Calculated properties

## Ta₂Ir (P4₂/mnm, no. 136)
DFT-r2SCAN results
density: 18.48 g/cm³
energy above competing phases: -6 meV/atom
cohesive energy: 8.26 eV/atom
states at Fermi level: 0.63 per eV per atom

## tetragonal zircon bismuth vanadate
DFT-r2SCAN results
density: 6.26 g/cm³
energy above competing phases: -61 meV/atom
cohesive energy: 5.17 eV/atom
experiment: density = 6.25 g/cm³ (dreyerite, X-ray)

## Y₂TiN (Immm, no. 71)
DFT-r2SCAN results
density: 4.65 g/cm³
energy above competing phases: 86 meV/atom
cohesive energy: 5.38 eV/atom
states at Fermi level: 0.52 per eV per atom

## CuMg₅O₆ (C2/m, no. 12)
r²SCAN+U+rVV10 results
density: 4.19 g/cm³
energy above competing phases: 29 meV/atom

## VTe₂I₂ (C2/m, no. 12)
r²SCAN+D4 results
density: 5.57 g/cm³
energy above competing phases: 180 meV/atom

## Cu3Nb2O8 (P-1)
DFT-r2SCAN results
density: 5.59 g/cm³
energy above competing phases: 28 meV/atom
cohesive energy: 5.52 eV/atom

## KGeSb (P63mc)
DFT-r2SCAN results
density: 4.02 g/cm³
energy above competing phases: 49 meV/atom
cohesive energy: 2.76 eV/atom

## Sc₂Rh (I4/mmm, no. 139)
DFT-r2SCAN results
density: 5.51 g/cm³
cohesive energy: 5.17 eV/atom
states at Fermi level: 0.726 per eV per atom